DFT results

Q: What does HSE06 hybrid DFT give for Zn substituting for Ni in Ti3Ni4Ge2Si2 in C2/m (1 in 12)?
A: The ΔE_sub is 1.7 eV.

Q: What does rVV10 give for a sulfur atom occupying a tellurium lattice site (6-fold site) in Sb8Te3 in C2/m (1 of 9 replaced)?
A: The ΔE_sub is -0.2 eV.

Task: estimate the GGA-PBEsol result for a zinc atom occupying an aluminum lattice site in Al2Cu2S3Se in C2 (1 of 8 replaced).
Answer: ΔE_sub 1.2 eV

Task: estimate the r2SCAN+rVV10 result for a lead atom occupying a bismuth lattice site in BiZnTi6 in Pm-3 (1 of 4 replaced).
Answer: ΔE_sub 0.1 eV

Task: estimate the HSE06 hybrid DFT result for a silver atom occupying a vanadium lattice site in CV2 in P-3m1 (1 of 18 replaced).
Answer: ΔE_sub 4.0 eV

Q: What does DFT-LDA give for Pb substituting for S in S in P3221 (1 in 54) (remark: doubtful: it includes the strain energy of another functional's geometry)?
A: The ΔE_sub is -0.1 eV.

Task: estimate the r2SCAN+SOC result for a hafnium atom occupying a niobium lattice site in CuRuNb in I4mm (1 of 9 replaced).
Answer: ΔE_sub -0.8 eV

Q: What does BEEF-vdW give for Nb substituting for Ge in MgGeP2 in I-42d (1 in 8)?
A: The ΔE_sub is 0.3 eV.

Task: estimate the HSE06 hybrid DFT result for an antimony atom occupying a silicon lattice site in Au2BaSiSe4 in I222 (1 of 4 replaced) (remark: doubtful: a missing or small moment may come from starting with too little spin, or none).
Answer: ΔE_sub 2.0 eV

Q: What does GGA-PBEsol give for Ga substituting for Ge (site 1 of 3) in Sn2Ge3S2Se3 in Cm (1 in 9)?
A: The ΔE_sub is -0.1 eV.

Task: estimate the DFT-LDA result for a bismuth atom occupying a lead lattice site (site 2 of 3) in SnCdPb3Te5 in Cm (1 of 9 replaced) (remark: doubtful: it includes the strain energy of another functional's geometry).
Answer: ΔE_sub 0.7 eV

Q: What does r2SCAN+SOC give for an indium atom occupying a silicon lattice site in Y6Si2SbTe3 in P-1 (1 of 6 replaced) (remark: doubtful: it includes the strain energy of another functional's geometry)?
A: The ΔE_sub is 1.3 eV.

Q: What does r2SCAN+rVV10 give for a silicon atom occupying an arsenic lattice site (4-fold site) in PbMg4P2As2 in P4/mmm (1 of 8 replaced) (remark: doubtful: it includes the strain energy of another functional's geometry)?
A: The ΔE_sub is 1.0 eV.

Q: What does r2SCAN meta-GGA give for an oxygen atom occupying a sulfur lattice site in LiSbS in P21/m (1 of 8 replaced) (remark: doubtful: two programs disagree under PBEsol)?
A: The ΔE_sub is -1.0 eV.

Q: What does HSE06 hybrid DFT give for H substituting for O (3-fold site) in LaAlGeO5 in C2/c (1 in 20) (remark: doubtful: it includes the strain energy of another functional's geometry)?
A: The ΔE_sub is 6.5 eV.

Q: What does r2SCAN meta-GGA give for a phosphorus atom occupying a selenium lattice site (site 4 of 7) in Zr3Hf2Se7Te3 in P1 (1 of 14 replaced) (remark: doubtful: it includes the strain energy of another functional's geometry)?
A: The ΔE_sub is 1.8 eV.

Q: What does revTPSS give for a gallium atom occupying a boron lattice site in Al2BAs3 in I-4m2 (1 of 5 replaced) (remark: doubtful: it includes the strain energy of another functional's geometry)?
A: The ΔE_sub is -2.0 eV.

Q: What does GGA-PBEsol give for Hg substituting for Cd in K2NaCdF6 in I4/m (1 in 4)?
A: The ΔE_sub is 1.6 eV.

Task: estimate the r2SCAN+D3(BJ)-ATM result for Zn substituting for Al (site 3 of 4) in Al4PAs3 in Pmn21 (1 in 16) (remark: doubtful: it includes the strain energy of another functional's geometry).
Answer: ΔE_sub 1.6 eV

Task: estimate the MACE-MPA-0 (machine-learned potential) result for a zinc atom occupying an aluminum lattice site (site 2 of 4) in Al5Ga3Sr2 in C222 (1 of 15 replaced).
Answer: ΔE_sub -0.1 eV

Task: estimate the r2SCAN+SOC result for W substituting for Sc (9-fold site) in Sc6Ru5Sn in C2/m (1 in 12) (remark: doubtful: it includes the strain energy of another functional's geometry).
Answer: ΔE_sub 1.4 eV

Q: What does TM give for a vanadium atom occupying a niobium lattice site (site 2 of 2) in Nb2TaN3 in Imm2 (1 of 8 replaced) (remark: doubtful: it includes the strain energy of another functional's geometry)?
A: The ΔE_sub is 0.3 eV.

Task: estimate the r2SCAN meta-GGA result for a barium atom occupying a calcium lattice site (site 2 of 2) in two-layer pseudowollastonite (calcium metasilicate) in C2/c (1 of 6 replaced).
Answer: ΔE_sub 0.6 eV

Q: What does PET-OMAD-S (machine-learned potential) give for an aluminum atom occupying a tin lattice site (site 2 of 3) in Sn4IrNi3La2 in C222 (1 of 12 replaced)?
A: The ΔE_sub is 0.0 eV.

Q: What does optB88-vdW give for an indium atom occupying a silicon lattice site (9-fold site) in Ni6LaSi4 in P-6m2 (1 of 12 replaced) (remark: doubtful: it includes the strain energy of another functional's geometry)?
A: The ΔE_sub is 1.5 eV.

Q: What does vdW-DF give for a rubidium atom occupying a barium lattice site in GaSrBa2 in P4/mmm (1 of 16 replaced) (remark: doubtful: it includes the strain energy of another functional's geometry)?
A: The ΔE_sub is 0.6 eV.

Task: estimate the r2SCAN meta-GGA result for a gallium atom occupying a silicon lattice site (site 4 of 6) in Sn2Ge2Si3 in Cm (1 of 18 replaced).
Answer: ΔE_sub -0.1 eV

Task: estimate the HSE06 hybrid DFT result for a cerium atom occupying a lanthanum lattice site in ZnLa2BaS5 in I4/mcm (1 of 8 replaced) (remark: doubtful: it includes the strain energy of another functional's geometry).
Answer: ΔE_sub -0.5 eV

Task: estimate the GGA-PBEsol result for a gold atom occupying a vanadium lattice site in V2MgO4 in I41/amd (1 of 8 replaced).
Answer: ΔE_sub 5.8 eV

Q: What does r2SCAN+D3(BJ) give for Cl substituting for S (site 1 of 8) in Hf2ZrNbS8 in P3m1 (1 in 32)?
A: The ΔE_sub is 0.0 eV.

Q: What does OFR2 give for a manganese atom occupying a germanium lattice site in Fe3Ge in Fm-3m (1 of 8 replaced) (remark: doubtful: it includes the strain energy of another functional's geometry)?
A: The ΔE_sub is 0.7 eV.

Q: What does MACE-MPA-0 (machine-learned potential) give for Zr substituting for Ti (12-fold site) in Ti6Ga2P in P-62m (1 in 18)?
A: The ΔE_sub is 0.4 eV.